[DFT (r2SCAN)] Cs3Ag3Bi2 (C2/m): total magnetic moment per atom = 0.00 μB/atom
[r²SCAN+rVV10] Ga7Te10 (R32): modulus of rigidity = 18 GPa, elastic modulus = 43 GPa
[r²SCAN+U] Zn3NiO4 (Cm): theoretical band gap E_g = 0.97 eV
[r²SCAN+U] SrCo2GeO6 (Cmcm): ΔE_f = -1.93 eV/atom
[DFT-PBEsol] TiWB2 (Pmc21): ΔE_f = -0.84 eV/atom
[r²SCAN+rVV10] BeSnN2 (P21): ρ = 5.78 g/cm3, atomization energy per atom = 4.72 eV/atom
[r²SCAN+U] double perovskite La2MnTiO6: atomic volume = 12.8 A^3/atom
[DFT (r2SCAN)] MgWN2 (R3m): total magnetic moment per atom = 0.00 μB/atom
[DFT (r2SCAN)] BaCrMoTe4 (Pnma): atomic volume = 29.5 A^3/atom
[DFT (r2SCAN)] ordered Cu2Te0.5Se2.5 (Pmmn): ρ = 6.15 g/cm3, signed distance to the hull of all other phases (positive above) = 101 meV per atom, atomization energy per atom = 3.11 eV/atom, DOS at E_F = 0.64 per eV per atom
[DFT (r2SCAN)] Mn5P2Te2 (P-3m1): theoretical band gap E_g = 0.00 eV
[DFT (r2SCAN)] Nb3C (P-31m): ΔE_f = -0.31 eV/atom
[DFT (r2SCAN)] La9Cr2Ti4N18 (C2/m): atomic volume = 14.3 A^3/atom
[r²SCAN+U+rVV10] Mn3Si6O16 (P-1): maximum local magnetic moment = 4.18 μ_B, net magnetization = 0.00 T, FM stabilisation energy against the most favourable competing order = -41 meV per magnetic atom
[r²SCAN+U] Zn2Fe7O12 (Cm): ΔE_f = -1.68 eV/atom
[DFT (r2SCAN)] LaCu3O6 (P-1): ΔE_f = -1.39 eV/atom
[DFT (r2SCAN)] Cu2HfO5 (C2/m): atomic volume = 11.8 A^3/atom
[DFT (r2SCAN)] VO(OH) (vanadium(III) oxyhydroxide) (Pna21): atomic volume = 8.2 A^3/atom
[hybrid DFT (HSE06)] AgNOF4 (P21/c): ΔE_f = -0.79 eV/atom
[r²SCAN+rVV10] ZnBeSe2 (Pca21): ΔE_f = -0.88 eV/atom
[DFT (r2SCAN)] Cr2ZnGe (P4/mmm): maximum local magnetic moment = 3.41 μ_B, net magnetization = 0.00 T, magnitude of the spin polarisation of the Fermi-level density of states = 0.00 %, FM stabilisation energy against the most favourable competing order = -260 meV per magnetic atom
[r²SCAN+rVV10] Ni3GeS5 (P-3m1): ΔE_f = -0.46 eV/atom
[r²SCAN+rVV10] AgZn2FeTe4 (I-42m): ΔE_f = -0.25 eV/atom
[r²SCAN0] KNdF4 (Pnma) (remark: 4f moments left out): total magnetic moment per atom = 0.00 μB/atom
[r²SCAN+U] ordered Cu2Ge0.25Si0.75O4 (P-4m2): ΔE_f = -1.63 eV/atom
[r²SCANh] SrLa2Re4O12 (Pm): ΔE_f = -2.34 eV/atom
[r²SCAN+rVV10] Y2FeS5 (P21/c): ρ = 3.89 g/cm3, signed distance to the hull of all other phases (positive above) = 104 meV per atom, atomization energy per atom = 5.25 eV/atom
[DFT (r2SCAN)] AlB2-type ThNi2, (10-12) slab, spin-paired calculation: surface energy per unit area = 1.56 J m⁻²
[DFT (r2SCAN)] BiCr2O5 (P212121): atomic volume = 11.8 A^3/atom
[DFT (r2SCAN)] RuO2 (ruthenium oxide) (I4/m): ρ = 5.60 g/cm3, signed distance to the hull of all other phases (positive above) = 138 meV per atom, atomization energy per atom = 5.05 eV/atom, DOS at E_F = 0.45 per eV per atom [measured: RuO2 (P42/mnm): cohesive energy 5.02 eV per atom (heats of formation); RuO2 (rutile, P42/mnm): density 7.2 g/cm³ (directly measured density)]
[r²SCAN+rVV10] Pb2S (P63/mmc): ρ = 9.23 g/cm3, signed distance to the hull of all other phases (positive above) = 238 meV per atom, atomization energy per atom = 3.30 eV/atom, DOS at E_F = 0.44 per eV per atom
[DFT (r2SCAN)] Y3NiHfN5 (P21/c): ρ = 7.53 g/cm3, signed distance to the hull of all other phases (positive above) = -6 meV per atom, atomization energy per atom = 6.36 eV/atom